DFT results

Task: estimate the RPBE//r²SCAN+rVV10 result for the etch step *Al + *OH + HBr(g) → *Al-Br + H2O(g) (HBr turning OH into H2O) on amorphous Al2O3 with 7.2 OH per nm² (1.11 nm² cell) (remark: not checked against measurements; a higher saddle may lie on the way; a lower path may exist; one patch of a glass that a learned potential made; other bonds change too; the saddle covers only a later part of the step; the surface is metastable, as it has a lower form).
Answer: Ea from the initial state of the path -0.04 eV and saddle-point energy relative to the separated reactants 0.12 eV

Task: estimate the RPBE//r²SCAN+rVV10 result for the ligand transfer O* + SOCl2 → O-SOCl* + Cl*, which hands Cl to a top Y atom (originally bonded to 5 O) on pristine bixbyite Y2O3(111) surface (in-plane supercell area: 1.94 nm2) (remark: not checked against measurements; a lower path may exist).
Answer: Ea from the adsorbed state 0.56 eV, saddle-point energy relative to the separated reactants 0.20 eV and reverse barrier 0.73 eV